Simulation summary

Crystal; System; Functional; Remark; Result
hydrogen-terminated Si0.5Ge0.5 (100) in the 2×1 reconstruction with singly capped dimer atoms; recoil ejection of H from the surface, kick along the outward normal to the H atom, which has 1 H-Ge bond to the surface and is outermost, 1.22 nm² cell at 0 K, one trajectory after a recoil of 3.324 eV; r2SCAN molecular dynamics; -; "net potential-energy increase ΔEp after 2.26 fs 1.00 eV; net potential-energy increase ΔEp after 5.23 fs 2.24 eV; net potential-energy increase ΔEp after 9.63 fs 2.79 eV; net potential-energy increase ΔEp after 15.85 fs 3.02 eV"
pristine Pt(111); one impact of a neutral 14.3 eV Xe atom, incident at 45° from the normal, on a line that passes 1.61 Å from Pt at the top and 0.84 Å from Pt at the top, slab at 0 K, depths below the host's highest atom, negative above it; r2SCAN molecular dynamics; one trajectory, not a mean; "net potential-energy increase ΔEp after 77.3 fs 3.88 eV; net potential-energy increase ΔEp after 91.3 fs 2.68 eV; net potential-energy increase ΔEp after 144.9 fs 2.62 eV; net potential-energy increase ΔEp after 196.9 fs 2.75 eV; net potential-energy increase ΔEp after 231.3 fs 2.69 eV; net potential-energy increase ΔEp after 283 fs 2.23 eV"
pristine W(100); one impact of a neutral 15 eV He atom, incident along the normal, on a line that passes 0.77 Å from W at the top and 1.23 Å from W 1.5 Å below the top, slab at 0 K, depths below the host's highest atom, negative above it; r2SCAN molecular dynamics; one trajectory, not a mean; "net potential-energy increase ΔEp after 16.9 fs 2.67 eV; net potential-energy increase ΔEp after 22.3 fs 4.12 eV; net potential-energy increase ΔEp after 28 fs 0.50 eV; net potential-energy increase ΔEp after 30.5 fs 0.29 eV; net potential-energy increase ΔEp after 35.5 fs 0.19 eV; net potential-energy increase ΔEp after 81.2 fs 0.59 eV"
(101) face of low-cristobalite SiO2 carrying 4.9 F atoms per nm²; recoil ejection of F from the surface, kick along the outward normal to the F atom, which has 1 F-Si bond to the surface and is outermost, 1.63 nm² cell at 0 K, one trajectory after a recoil of 8.315 eV; r2SCAN molecular dynamics; -; "net potential-energy increase ΔEp after 6.14 fs 2.03 eV; net potential-energy increase ΔEp after 13.64 fs 4.25 eV; net potential-energy increase ΔEp after 23.45 fs 5.83 eV; net potential-energy increase ΔEp after 33.95 fs 6.49 eV; net potential-energy increase ΔEp after 49.29 fs 7.01 eV; net potential-energy increase ΔEp after 66.99 fs 7.46 eV"